DFT results

1. amorphous SiO2 capacitor with TiN(001) electrodes and 1.7 excess O atoms per nm², O atom (bonded to 2 Si at 1.62 to 1.71 Å with an angle of 96°; 2.6 Å from the defect's centre; 3.8 Å into the amorphous SiO2 from the electrode's outer plane) at interstitial O (2.0 Å into the amorphous SiO2 from the electrode's outer plane) in a stack: LAK ΔSCF on r2SCAN geometries (remark: atoms' shifts narrowly missed their lab check; one small model of the interface; the shift's zero is unsure by a few tenths of an eV) ΔBE(O 1s) vs. the defect-free a-SiO2 average at 3–5.5 Å from the metal -1.42 eV
2. splitting of surface-bound Mo(OH)Cl4 into surface-bound MoOCl4 and one hydrogen adatom on the molybdenum/silicon-terminated (110) face of tetragonal MoSi2: RPBE//rev-vdW-DF2 (remark: this method puts whole depositions too far uphill) reaction energy relative to isolated adsorbed species, without coadsorbate interactions 0.09 eV
3. SiHF3 adsorbed on Ir(111): optB88-vdW//rev-vdW-DF2 (remark: the same calculation in rev-vdW-DF2 missed its lab check on binding energies) harmonic ΔG_ads at 200 °C, 10 Pa 0.80 eV, harmonic ΔG_ads at 300 °C, 10 Pa 1.01 eV, harmonic ΔG_ads at 400 °C, 10 Pa 1.22 eV
4. sulfur–lutetium neutral-atom pair in isolation, for the lowest state found, signed by the polarity of the lutetium end: scalar-relativistic r2SCAN dipole moment at a separation of 2 Å 5.11 D
5. sinoite (disilicon dinitride oxide), P substituting for Si, charge state 0, total spin 1/2, approximate point group C1: DD-PBE0 on HSE06 geometries (remark: this charge is never the stable one) sum of N atomic spin populations 0.30 electrons, sum of O atomic spin populations 0.19 electrons, sum of P atomic spin populations 0.47 electrons, sum of Si atomic spin populations 0.05 electrons
6. magnesium-doped HfO2, monoclinic P21/c polymorph, 6.25% cation-site substitution, 3.12% of O sites vacant as compensation, polar-phase (001) in-plane lattice, ε_∥ = +2%, this phase in its lowest-energy epitaxial orientation, single quasirandom Hf30Mg2O62 supercell: r2SCAN+rVV10 Born effective charge Z* of Mg (average) 2.24 e, Born effective charge Z* of Hf (average) 5.06 e, Born effective charge Z* of O (average) -2.52 e
7. polar orthorhombic (Pca21) HfO2 with Si on 6.25% of the cation sites and uncompensated vacancies on 1.56% of the O sites, stress-free, one quasi-random Hf30Si2O63 cell, uniform polarization reversal with oxygen crossing the cation planes, through Pbcm: LDA (remark: not checked against measurements) energy barrier for polarization reversal 177.2 meV per formula unit, energy of the switched state relative to the initial state, with the dopant sites unchanged 17.6 meV per formula unit, spontaneous polarisation along c, taken as half the switched charge 78.0 μC/cm²
8. amorphous In-Ga oxide (In:Ga = 1:1), 108 O atoms, defect-free, quenched sample 1: r2SCAN (remark: not checked against measurements; a learned potential made the glass) initial-state O 1s core-electron binding energy (CEBE) relative to the mean of all O atoms, averaged across the 8 with bonds to 3 Ga 0.11 eV, average initial-state O 1s binding energy shift of the 26 atoms bonded to 2 In and 1 Ga, relative to the average over all O atoms -0.27 eV, average initial-state O 1s binding energy shift of the 13 atoms bonded to 2 In and 2 Ga, relative to the average over all O atoms 0.25 eV, initial-state O 1s core-electron binding energy (CEBE) relative to the mean of all O atoms, averaged across the 5 with bonds to 3 In -0.36 eV, average initial-state O 1s binding energy shift of the 18 atoms bonded to 3 In and 1 Ga, relative to the average over all O atoms 0.22 eV, initial-state O 1s core-electron binding energy (CEBE) relative to the mean of all O atoms, averaged across the 6 with bonds to 4 In 0.20 eV